Computed values

r2SCAN+rVV10 run on clean Mo(110), band of the antisymmetric C-H stretch of CH3 bonded to Si (2 modes per cell) at the reacting site before the step F* + SiMe3* → SiMe3F (earlier: SiMe3F dissociates at its bond to F), slab model with a cell area of 1.1 nm² (remark: such values missed their lab check in r2SCAN+rVV10) finished: lowest harmonic normal-mode frequency within the band = 3084 cm⁻¹, max. harmonic freq. in the band = 3111 cm⁻¹
harmonic transition-state theory on RPBE//rev-vdW-DF2 run on *Ir(CH2CHCH2)(CO)3 → *Ir(CH2CHCH)(CO)3 + *H on CO*-precovered Ir(211), 7.7 CO* nm⁻², periodic surface cell of 1.82 square nanometres (remark: only an estimate, as no saddle converged; may be too fast, as any rise to the separated fragments isn't counted) finished: log₁₀ of the reaction probability per gas-surface collision at 300 °C, without blocking by the layer = -24.4
r2SCAN on HSE06 geometries run on wurtzite AlN (P63mc, #186), (Ge_Al–N_i) defect complex, charge -1, spin 1/2, about Cs symmetry, nucleus: Al with 4 N at 1.89 to 1.91 Å, 2.72 Å from the atom with the most spin, mean of 2 alike (remark: this charge is never the stable one; the isotropic part lacks core polarization) finished: isotropic ²⁷Al HFCC = -12.9 MHz, axial part b of the aluminum-27 hyperfine interaction (A∥ = A_iso + 2b) = 2.49 MHz
PBE0-D3(BJ)/SMD//B3LYP-D4 run on Ga-As bond breaking by H2O in the water-solvated Ga(OH)2(H2O)-AsH2 cluster model of GaAs, with 1 more explicit water, in pure H2O, by hydrolysis (remark: this method missed its lab check; includes the metal's uptake of water; the metal may hold too few waters) finished: Gibbs energy of the second transition state relative to the separated reactants, Ga–O forms and Ga–As breaks, 25 °C = 47.5 kJ/mol
r2SCAN+rVV10 run on tetragonal (P42/nmc) ZrO2 with Al on 6.25% of the cation sites and H on 3.12% of the anion sites, stress-free, one quasi-random Zr30Al2O62H2 cell (remark: this method missed its lab check) finished: total energy relative to the ferroelectric orthorhombic phase (Pca21) = -1.1 meV per formula unit
LAK on r2SCAN geometries run on a-In–Ga–Zn–O with cation ratio In:Ga:Zn = 2:1:2, In atom (bonded to 6 O; 3.72 Å from the defect) at interstitial H (charge +1; as a hydroxyl; nearest metals Zn at 2.5 Å, In at 2.7 Å, Zn at 2.7 Å, In at 2.8 Å and In at 3.5 Å) (remark: such values missed their lab check, which had only other elements; a learned potential made the glass; includes a lasting rearrangement of the glass; the sign means little, as η is near 1) finished: QCC C_Q for In-115 = -78 MHz
HSE06 + one-dimensional multiphonon theory run on tetragonal GeO2, N_O, total magnetic moment 1 μB for q = +4 and 0 μB for q = +3, metastable configuration at q = +3 (remark: it has rearranged away from the named sites; the same atoms are lower as another defect; one charge is never the lowest (negative U); from an extrapolated curve; other routes probably dominate; depends on where the coupling is taken; such values missed their lab check badly, and real capture can be far faster) finished: direct multiphonon electron capture cross-section at 300 K, charge state +4 = 2.2e-17 cm², direct multiphonon electron capture cross-section at 150 K, charge state +4 = 1.1e-17 cm², direct multiphonon electron capture cross-section at 450 K, charge state +4 = 5.4e-17 cm², direct multiphonon rate coefficient for electron capture at T = 300 K into the defect with initial charge q = +4 = 4.9e-10 cm³/s, activation energy of the electron capture cross-section near 300 K, charge state +4 = 0.05 eV
ωB97M-V/C-PCM//B3LYP-D4 run on aqueous Zr(OH)F2-OZr(OH)3 + OH⁻ reaction (Zr–O cleavage, ZrO2 cluster model), hydrolysis in 1 M etchant with 3 extra explicit solvent waters (remark: this method missed its lab check; the metal has fewer neighbors than in many solids, so may react far more easily than its film; the metal may hold too few waters; ωB97M-V's barriers on metals are below measured ones; forms with a further bridge, which can be much lower, were left out) finished: largest free energy barrier at 25 °C measured from the reactants or any preceding minimum = 72.8 kJ/mol, common logarithm of the transition-state theory (TST) rate per bond per second in 1 molar etchant at 25 °C = 0.0